r2SCAN+rVV10 predicts that the CdSr2As2 (010) surface [Cmc21] (Sr-terminated, with As and Cd beneath) has a tensile surface stress averaged over directions of -0.1 N/m.
r²SCAN gives the (100) surface of YB3O6 [Ibam] (ending in 2 O over B) a filled surface states above valence top of 0.42 eV, an empty surface states below conduction bottom of 0.25 eV and a tensile surface stress averaged over directions of 3.8 N/m.
r²SCAN predicts that the (210) surface of RbOs2O6 [Fd-3m] (ending in O over RbO2, O and Os2O2) has a work function of 5.3 eV.
r2SCAN+rVV10 gives the (011) surface of C10H8CoN6O4S2 [P-1] (ending in half a plane of S over half a plane of CN, half a plane of Co, half a plane of CN, half a plane of S and HO, from the bulk band edges) an ionization potential of 5.5 eV.
r2SCAN with HSE06 band edges predicts that the O_{i} defect in ordered Hf0.5Zr0.5O2 [P-1] has a unpaired electrons (charge +2) of 0.00, a unpaired electrons (charge +1) of 1, a unpaired electrons (charge 0) of 0.00 and a unpaired electrons (charge -2) of 0.00.
r²SCAN predicts that the Nb2P3O12 (100) surface [C2/c] (O-terminated, with PO beneath) has an outer atoms move out from slab middle (O) of -0.08 Å.
r²SCAN gives a dilute Si solute in MAX-phase InZr2N (remark: it replaces In) a heat of solution at saturation of 1.41 eV and a change of volume of -7.4 Å³ per solute atom.
r²SCAN predicts that Sn and Zn on each other's sites in CaZnSn [P63mc] (charge: 0) has an energy to exchange two nearby atoms of 1.17 eV.
r2SCAN+rVV10 gives Pb4O2SBr2 [C2/m] a formation energy of -1.1 eV/atom.
r²SCAN gives the Y_{Hf}–S_{O} complex in monoclinic hafnium oxide [P21/c] (remark: S_O–Y_Hf(+7) may not be converged; a level of S_O–Y_Hf may be missing) a metastable transition level above valence band (+7/+6) of 0.33 eV.
r2SCAN+rVV10 gives the (100) surface of Ag2SnTe3 [Cmc21] (ending in AgTe over SnTe) a surface energy of 0.3 J/m2.
r²SCAN gives a dilute Pd solute in MnCo2Ga8 [Cmmm] (remark: it replaces Co) a heat of solution at saturation of 0.51 eV and a change of volume of 10.2 Å³ per solute atom.